Computed values

Within DFT-PBEsol, a neutral Se-on-Te antisite in Cu2HgSnSe2Te2 (Fmm2) (32-atom cell) is found to have an electronic density of states near the Fermi level (within about 0.4 eV) of 0.179 states/eV per atom. The neutral Si vacancy in MoV2Si (#131) (32-atom cell) was studied in DFT-HSE06 (remark: doubtful: the average over energy may be far from the value at the Fermi level itself, and can even change the other way), where its electronic density of states near the Fermi level (within about 0.4 eV) equals 0.574 states/eV per atom. A S-for-N substitution (site 1 of 5) in Nb4Ta3C2N5 (#156) (20% S) was studied in DFT (LDA), where its electronic density of states near the Fermi level (within about 0.4 eV) equals 0.366 states/eV per atom. A Fe-for-Co substitution (site 5 of 5) in Co9Ir2Ru (#187) (2.78% Fe) was studied in DFT-PBEsol, where its electronic density of states near the Fermi level (within about 0.4 eV) equals 1.157 states/eV per atom, its spin polarisation in the vicinity of the Fermi level equals -14.01 %, its M_tot per cell equals 56.95 Bohr magnetons and its highest spin moment of any atom equals 2.102 Bohr magnetons.